Simulation summary

[r²SCAN + defect scattering theory] AlAu (P21/m, monoclinic), cell with β = 92° (remark: not checked against measurements; this defect holds the excess only below a site fraction of about 4e-04 at 400 °C): residual resistivity per at.% of excess Au in the dilute limit, with Al vacancy as the compensating defect at the 2e Al site whose nearest neighbor is Au at 2.59 Å = 24.4 μΩ-cm